{"compound": "CaAl2", "space_group": "R-3m", "method": "TM", "remark": "doubtful: it relaxed to a cell whose proportions differ from the given one's by over 8%", "electronic density of states near the Fermi level (within about 0.2 eV) [states/eV per atom]": 0.487, "mean Fermi speed [10⁵ m/s]": 6.655}
{"compound": "intermetallic TiPt6Sn", "space_group": "P4/mmm", "method": "TM", "electronic density of states near the Fermi level (within about 0.2 eV) [states/eV per atom]": 0.330}
{"compound": "niobium molybdenum sulfide NbMoS4", "space_group": "R3m", "method": "OFR2", "remark": "doubtful: the average over energy may be far from the value at the Fermi level itself, and can even change the other way", "electronic density of states near the Fermi level (within about 0.2 eV) [states/eV per atom]": 0.456}
{"compound": "intermetallic Y2AuMg", "space_group": "Fm-3m", "system": "-2% isotropic strain within the (111) plane", "method": "DFT-HSE06", "electronic density of states near the Fermi level (within about 0.2 eV) [states/eV per atom]": 0.550, "mean Fermi speed [10⁵ m/s]": 5.502}
{"compound": "Mg2Ge2Se3Te3", "space_group": "Cm", "system": "+2% isotropic strain within the (001) plane", "method": "rev-vdW-DF2", "electronic density of states near the Fermi level (within about 0.2 eV) [states/eV per atom]": 0.087, "strain-induced change in total energy [meV per atom]": 1.176, "direction-averaged in-plane stress σip (positive for tension) [GPa]": 0.072}
{"compound": "La2Sc4As2S", "space_group": "Cm", "method": "DFT-HSE06", "electronic density of states near the Fermi level (within about 0.2 eV) [states/eV per atom]": 0.609}
{"compound": "tungsten hafnium carbide WHf4C5", "space_group": "R3m", "method": "DFT-r2SCAN", "electronic density of states near the Fermi level (within about 0.2 eV) [states/eV per atom]": 0.380}
{"compound": "copper sulfide Cu5S", "space_group": "C2/m", "method": "optB86b-vdW", "electronic density of states near the Fermi level (within about 0.2 eV) [states/eV per atom]": 0.328}
{"compound": "intermetallic ScNbBi", "space_group": "I4/mmm", "system": "using the ScZrBi cell parameters", "method": "DFT-r2SCAN", "electronic density of states near the Fermi level (within about 0.2 eV) [states/eV per atom]": 0.735}
{"compound": "Ga2S2Te", "space_group": "R-3m", "system": "-1% biaxial strain in the (0001) plane", "method": "r2SCAN+D4", "electronic density of states near the Fermi level (within about 0.2 eV) [states/eV per atom]": 0.216}
{"compound": "intermetallic CuPtNiGa", "space_group": "P4/nmm", "method": "DFT-PBEsol", "electronic density of states near the Fermi level (within about 0.2 eV) [states/eV per atom]": 0.415}
{"compound": "intermetallic TaAu5", "space_group": "P4/mmm", "system": "uniaxial strain ε = +0.75% along [100]", "method": "OFR2", "electronic density of states near the Fermi level (within about 0.2 eV) [states/eV per atom]": 0.440, "strain-induced change in total energy [meV per atom]": 0.287, "tension-positive uniaxial stress [GPa]": 0.802}
{"compound": "intermetallic Pd2Pb", "space_group": "P6_3/mmc", "method": "r2SCAN-L", "electronic density of states near the Fermi level (within about 0.2 eV) [states/eV per atom]": 0.523}
{"compound": "L12 LaPd3", "space_group": "Pm-3m", "method": "rev-vdW-DF2", "electronic density of states near the Fermi level (within about 0.2 eV) [states/eV per atom]": 0.249, "mean Fermi speed [10⁵ m/s]": 7.445, "arithmetic mean of the Voigt and Reuss shear moduli [GPa]": 48.77, "modulus of elasticity (Hill average) [GPa]": 128.4, "second-order elastic constant C11 [GPa]": 171.5, "second-order elastic constant C12 [GPa]": 88.92}
{"compound": "intermetallic AuZn", "space_group": "P2_1/m", "method": "DFT-PBEsol", "electronic density of states near the Fermi level (within about 0.2 eV) [states/eV per atom]": 0.255}
{"compound": "intermetallic CrTl", "space_group": "Fd-3m", "method": "mBEEF", "electronic density of states near the Fermi level (within about 0.2 eV) [states/eV per atom]": 0.447, "mean Fermi speed [10⁵ m/s]": 7.837, "largest atomic spin magnetic moment [Bohr magnetons]": 4.161}